{"formula": "ZrMnNi4", "sg": "F-43m", "xc": "r2SCAN", "average volume per atom [Å³/atom]": 12.8}
{"formula": "LiY2CuSe4", "sg": "R-3m", "xc": "LAK", "computed offset of the lowest direct bandgap above the fundamental bandgap in the LAK meta-GGA [eV]": 0.62}
{"formula": "Hf2Ni3Si4", "sg": "Cmce, no. 64", "xc": "r2SCAN", "theoretical density [g/cm^3]": 8.98, "cohesive energy (E_coh) [eV atom⁻¹]": 5.80, "density of states at the Fermi level [per eV per atom]": 0.333}
{"formula": "Th2C", "sg": "Pmmn, no. 59", "xc": "r2SCAN", "shear modulus [GPa]": 47, "modulus of elasticity [GPa]": 116}
{"formula": "Y3VBe2B12", "sg": "Pbam, no. 55", "xc": "r2SCAN", "theoretical density [g/cm^3]": 4.43, "cohesive energy (E_coh) [eV atom⁻¹]": 6.06, "density of states at the Fermi level [per eV per atom]": 0.17}
{"formula": "ThIrAl2Si", "sg": "I4mm, no. 107", "xc": "r2SCAN", "net spin moment [μB per atom]": 0.00}
{"formula": "Cu3Mn2O4F2", "sg": "C2/m, no. 12", "xc": "r2SCAN+rVV10", "average volume per atom [Å³/atom]": 11.3}
{"formula": "FeGa2O4", "sg": "Imma", "xc": "r2SCAN+U", "theoretical density [g/cm^3]": 5.89, "energy above the convex hull of competing phases [meV/atom]": 17}
{"formula": "Gd4Pt5", "sg": "P-62m", "xc": "PBE", "enthalpy of formation [eV atom⁻¹]": -1.08}
{"formula": "LiThZn2Si2", "sg": "P-3m1, no. 164", "xc": "PBE", "average volume per atom [Å³/atom]": 17.9}
{"formula": "LiF·2H2O", "sg": "I-42d, no. 122", "xc": "r2SCAN", "electronic part of the relative permittivity at the r²SCAN level": 1.93}
{"formula": "KCuF4", "sg": "Cmc2_1, no. 36", "xc": "r2SCAN", "theoretical density [g/cm^3]": 3.56, "cohesive energy (E_coh) [eV atom⁻¹]": 3.56}
{"formula": "Cu2B6S3", "sg": "I4_122, no. 98", "xc": "r2SCANh", "computed smallest direct band-gap energy E_g,dir [eV]": 2.48, "theoretical density [g/cm^3]": 3.48}
{"formula": "Ti4SiC3 MAX phase", "xc": "r2SCAN", "theoretical density [g/cm^3]": 4.59, "energy above the convex hull of competing phases [meV/atom]": -2, "cohesive energy (E_coh) [eV atom⁻¹]": 6.72, "density of states at the Fermi level [per eV per atom]": 0.35, "experiment": "density 4.59 g/cm³ (theoretical density from lattice parameters)"}
{"formula": "CsPtPS4", "sg": "I4/mcm, no. 140", "xc": "PBE", "net spin moment [μB per atom]": 0.00}
{"formula": "YRh2B2C", "sg": "I4/mmm", "case": "(112) surface", "xc": "r2SCAN", "work function [eV]": 4.26}
{"formula": "NiRhTe4", "sg": "C2/m, no. 12", "xc": "r2SCAN+rVV10", "enthalpy of formation [eV atom⁻¹]": -0.35}
{"formula": "Hg2NiWO6", "sg": "R3, no. 146", "xc": "r2SCAN", "net spin moment [μB per atom]": 0.10}
{"formula": "Na2CrO3", "sg": "Cmc21", "xc": "HSE06", "computed E_gap [eV]": 3.11}
{"formula": "alpha-P3N5", "sg": "C2/c", "xc": "r2SCAN", "net spin moment [μB per atom]": 0.00}
{"formula": "double perovskite Ca2CrMoO6", "xc": "r2SCAN", "net spin moment [μB per atom]": 0.20}
{"formula": "Ba2AcNbO6", "sg": "P2_1, no. 4", "xc": "HSE06", "computed E_gap [eV]": 4.92}
{"formula": "BaInSe2Br", "sg": "C222_1, no. 20", "xc": "r2SCAN+rVV10", "enthalpy of formation [eV atom⁻¹]": -1.57}
{"formula": "MnF3 (manganese trifluoride)", "sg": "I4/mcm, no. 140", "xc": "r2SCAN+U", "largest atom-resolved magnetic moment [μ_B]": 3.47, "net magnetization [T]": 0.84, "absolute value of the spin polarization at E_F [%]": 100, "energy gain of the FM state over the most stable alternative spin configuration [meV per magnetic atom]": 123.5, "experiment": "MnF3 (monoclinic, C2/c): ordered moment 4 μB (for Mn, neutron diffraction)"}